Calculated properties

| crystal | system | functional | remark | result |
|---|---|---|---|---|
| H/Mo(110) at a coverage of 28.6 atoms/nm² | recoil ejection of MoH2 from the surface, kick along the outward surface normal applied to MoH₂ as a unit, 6 Mo-Mo and 5 Mo-H surface bonds, Mo 1.59 Å beneath the topmost atom, 0.84 nm² supercell, T = 0 K | r²SCAN molecular dynamics | this method missed its lab check on differences between elements' cohesive energies; may be off, as the trajectory didn't conserve energy well | recoil energy threshold for removal of Mo as MoH₄ 6.47 eV |
| a-InZnO (In:Zn = 5:1) | O atom (bonded to 2 In and 1 Zn; 2.13 Å from the defect) at interstitial H (charge -1; as a hydroxyl; nearest metals In at 2.7 Å, In at 2.7 Å, In at 2.9 Å, In at 3.3 Å and In at 3.3 Å) | r2SCAN meta-GGA | not checked against measurements; a learned potential made the glass; metals trap two of the electrons, and in HSE06 such forms are almost never as stable as charge +1; includes a lasting rearrangement of the glass; without the cell's charged background, about 0.2 eV higher per unit of positive charge; with the core hole its sign may differ | O 1s BE shift (initial state only) vs. mean O BE of the defect-free film -0.78 eV; initial-state contribution to the O 1s binding energy shift, referenced to the same atom with no defect present -0.10 eV |
| unsupported MgO(100) film (NaCl structure, Fm-3m, 7 cation layers) | 3×3 cell with bare faces: 1 Be substituted for Mg, 79 Å² cell, dopants in the central layers | LDA on r²SCAN+rVV10 geometries | not checked against measurements | solution energy (taking up wurtzite BeO and giving off rock-salt MgO) 1.746 eV per Be; magnitude of the dopant-induced change in the vacuum potential step across the slab 0.30 eV |
| a Ge dangling bond (backed by three O) with added NH2 near the interface of GeO2 on Ge(001) | 3.6 Å into the amorphous GeO2 from interface 2 | HISS | one site in one model; the site was built around H, so may be tight; a lower structure may be missing; not checked against measurements | binding energy relative to the gas-phase NH₂ radical (positive when bound), Fermi energy at the VBM of Ge 3.62 eV; binding energy relative to an isolated NH₂ radical (positive if bound), E_F at the Ge conduction-band minimum 3.71 eV |